First-principles data

## Au2HgGeTeSSe2 (P1)
HISS results
remark: doubtful: it relaxed to a cell whose proportions differ from the given one's by over 8%
volume: 27 Å³ per atom

## RbBrF2 (P63/mmc), -2% biaxial strain in the (0001) plane
HISS results
calculated smallest direct gap: 5.417 eV
energy relative to the unstrained cell: 1.264 meV/atom
mean in-plane stress, positive in tension: -0.378 GPa